The reaction O-H* + InCp → O-In* + CpH (InCp = (cyclopentadienyl)indium) on amorphous HfO2 surface with an OH density of 6.7 nm⁻² (1.19 nm² supercell, gas pressure 10 Pa) was studied in transition-state theory on ωB97M-V//r2SCAN+rVV10 (remark: not checked against measurements; one patch of a glass that a learned potential made), where its Arrhenius-form activation energy for release of the gaseous product from the surface at 250 °C equals 0.36 eV and its log10 k_des (k_des in s⁻¹) for the gaseous product at 250 °C equals 12.5.

Within transition-state theory on HSE06-D3(BJ)//r2SCAN+rVV10, the reaction O-H* + HfCl4 → O-HfCl3* + HCl at a full inhibitor layer of (dimethylamino)dimethyl(octyl)silane (bound by SiMe2(nOct)(NMe2) + H* → SiC10H23* + C2H7N; 2.8 per nm²), less one molecule per cell, on amorphous SiO2 surface with an OH density of 4.1 nm⁻² (1.45 nm² supercell, gas pressure 10 Pa) (remark: not checked against measurements; an unconfirmed saddle; one patch of a glass that a learned potential made; the reference layer relaxed to a lower form; the slab has a lower form; with estimated vibrations) is found to have an Arrhenius activation energy of the reaction from the adsorbed state at 250 °C of 0.92 eV, a log10 k_fwd (k_fwd in s⁻¹, adsorbed reactant) at 250 °C of 4.3, a log10(k_rev/s⁻¹) at 250 °C of 12.3 and a decadic logarithm of the reaction probability per incident molecule at 250 °C of -2.9.

Within transition-state theory on r2SCAN+rVV10, the reaction [C2H4S2]H* + Hf(NMe2)4 → [C2H4S2]Hf(NMe2)3* + HNMe2 (Hf(NMe2)4 = tetrakis(dimethylamido)hafnium) at a full inhibitor layer of 1,2-ethanedithiol (bound by ethanedithiol → C2H5S2* + ½ H2; 3.2 per nm²), less one molecule per cell, on clean (0001) surface of ruthenium (1.57 nm² supercell, gas pressure 10 Pa) (remark: not checked against measurements; with estimated vibrations) is found to have an Arrhenius activation energy of the reaction from the adsorbed state at 250 °C of 0.12 eV, a log₁₀ of the Arrhenius prefactor for the surface reaction starting from the adsorbed state, in s⁻¹, at 250 °C of 8.6, a log10 k_fwd (k_fwd in s⁻¹, adsorbed reactant) at 250 °C of 7.5, a log10(k_rev/s⁻¹) at 250 °C of 0.6, an Arrhenius-form activation energy for release of the gaseous product from the surface at 250 °C of 0.73 eV and a log10 of the attempt frequency for desorption of the volatile product in s⁻¹ at 250 °C of 18.1.

Within transition-state theory on optB88-vdW//r2SCAN+rVV10, the reaction Mo(CO)6 → Mo(CO)5* + CO* at a full inhibitor layer of hexafluoroacetylacetone (enol) (bound by Hhfac → C5HO2F6* + ½ H2; 2.8 per nm²), less one molecule per cell, on clean TiN (100) facet (1.78 nm² supercell, gas pressure 10 Pa) (remark: not checked against measurements; its electronic state is in doubt; with estimated vibrations) is found to have an Arrhenius activation energy of the reaction from the adsorbed state at 250 °C of 1.55 eV, a log10 k_fwd (k_fwd in s⁻¹, adsorbed reactant) at 250 °C of -1.8, a log10(k_rev/s⁻¹) at 250 °C of 6.3 and a log10 of forward reaction events per site per second at 250 °C, disregarding the reverse reaction of -10.4.

The reaction [C8H17S]* + HfCp(NMe2)3 → NMe2* + [C8H17S]Hf(C5H5)(NMe2)2 (HfCp(NMe2)3 = (cyclopentadienyl)tris(dimethylamido)hafnium) at a full inhibitor layer of 1-octanethiol (bound by OctSH → C8H17S* + ½ H2; 6.1 per nm²) on clean (110) surface of tungsten (1.48 nm² supercell, gas pressure 10 Pa) was studied in transition-state theory on r2SCAN+rVV10 (remark: not checked against measurements; an inhibitor lifts off the surface, over an unknown barrier; from a constrained structure, not a true saddle; the final products' energy is unknown; with estimated vibrations), where its log10 of net reaction events per site per second at 150 °C, disregarding competing reactions equals -120.5, its log10 of net reaction events per site per second at 250 °C, disregarding competing reactions equals -98.8 and its log10 of net reaction events per site per second at 350 °C, disregarding competing reactions equals -84.1.

Within transition-state theory on rev-vdW-DF2//r2SCAN+rVV10, the reaction Si(NCO)4 → Si(NCO)3* + NCO* at a full inhibitor layer of butanethiol (bound by BuSH → C4H9S* + ½ H2; 6.1 per nm²) on bare Cu(111) (1.48 nm² cell, gas at 10 Pa) (remark: not checked against measurements; from a constrained structure, not a true saddle; includes a rearrangement of the surface; the final products' energy is unknown; the inhibitors move aside, over an unknown barrier; with estimated vibrations) is found to have a log10 of net reaction events per site per second at 150 °C, disregarding competing reactions of -69.4, a log10 of net reaction events per site per second at 250 °C, disregarding competing reactions of -56.5 and a log10 of net reaction events per site per second at 350 °C, disregarding competing reactions of -47.8.

The reaction MoCl5 → MoCl4* + Cl* at a full inhibitor layer of phenylphosphonic acid (bound by PhPO3H2 + OH* → PC6H6O3* + H2O; 3.6 per nm²), less one molecule per cell, on amorphous Al2O3 surface with an OH density of 7.2 nm⁻² (1.11 nm² supercell, gas pressure 10 Pa) was studied in transition-state theory on rev-vdW-DF2//r2SCAN+rVV10 (remark: not checked against measurements; an unconfirmed saddle; one patch of a glass that a learned potential made; the product can fall back, so it assumes a further step that takes 1 s; the reference layer relaxed to a lower form; the slab has a lower form; with estimated vibrations), where its log10 of net reaction events per site per second at 250 °C, disregarding competing reactions equals -24.7, its log10 of net reaction events per site per second at 400 °C, disregarding competing reactions equals -22.2 and its log10 of net reaction events per site per second at 550 °C, disregarding competing reactions equals -20.7.

The reaction HfCl4 → HfCl3* + Cl* at a full inhibitor layer of trimethoxy(propyl)silane (bound by Si(nPr)(OMe)3 → SiC6H15O3* + ½ H2; 1.4 per nm²), less one molecule per cell, on bare Co(0001) (1.47 nm² cell, gas at 10 Pa) was studied in transition-state theory on r2SCAN+rVV10 (remark: not checked against measurements; from a constrained structure, not a true saddle; the product can fall back, so it assumes a further step that takes 1 s; with estimated vibrations), where its log10 of net reaction events per site per second at 150 °C, disregarding competing reactions equals 0.2, its log10 of net reaction events per site per second at 250 °C, disregarding competing reactions equals 0.4 and its log10 of net reaction events per site per second at 350 °C, disregarding competing reactions equals 0.5.

The reaction N-H* + MoCl5 → N-MoCl4* + HCl at a full inhibitor layer of butyltrihydroxysilane (bound by Si(nBu)(OH)3 + NH2* → SiC4H11O3* + NH3; 3.4 per nm²) on amorphous Si3N4 with surface densities of 4.3 NH2 and 4.3 NH per nm² (1.16 nm² supercell, gas pressure 10 Pa) was studied in transition-state theory on r2SCAN+rVV10 (remark: not checked against measurements; a higher saddle may lie on the way; from a constrained structure, not a true saddle; its edge-sharing tetrahedra may be unusually reactive; its electronic state is in doubt; one patch of a glass that a learned potential made; the slab has a lower form; with estimated vibrations), where its log₁₀ of the Arrhenius prefactor for the surface reaction starting from the adsorbed state, in s⁻¹, at 400 °C equals 10.7 and its log10 k_fwd (k_fwd in s⁻¹, adsorbed reactant) at 400 °C equals -9.6.

Within transition-state theory on rev-vdW-DF2//r2SCAN+rVV10, the reaction Ru(EtCp)2 → C14H17Ru* + H* (by C-H scission, and then H2O leaves to the gas; Ru(EtCp)2 = bis(ethylcyclopentadienyl)ruthenium) at a full inhibitor layer of (dimethylamino)trimethylsilane (bound by SiMe3(NMe2) + H* → SiC3H9* + C2H7N; 2.7 per nm²) on amorphous MoO3 with 4.1 × 10¹⁴ OH/cm² (model of Mo native oxide) (1.46 nm² supercell, gas pressure 10 Pa) (remark: not checked against measurements; from a constrained structure, not a true saddle; its electronic state is in doubt; one patch of a glass that a learned potential made; with estimated vibrations) is found to have an Arrhenius activation energy of the reaction from the adsorbed state at 250 °C of 1.81 eV and a log10 k_fwd (k_fwd in s⁻¹, adsorbed reactant) at 250 °C of -3.9.

Within transition-state theory on HSE06-D3(BJ)//r2SCAN+rVV10, H2O adsorbed on a full inhibitor layer of ethanol (bound by EtOH + OH* → C2H5O* + H2O; 5.7 per nm²) on OH-covered wurtzite CoO(0001) (5.7 bridging OH/nm²) as a model for the native oxide on Co (1.40 nm² supercell, gas pressure 10 Pa) (remark: r2SCAN+rVV10 missed its lab check on layers' densities and losses; includes a rearrangement of the surface; the reference surface relaxed to a lower form) is found to have a base-10 logarithm of the equilibrium fractional coverage of the intact adsorbate at 250 °C, without reactions of -6.0.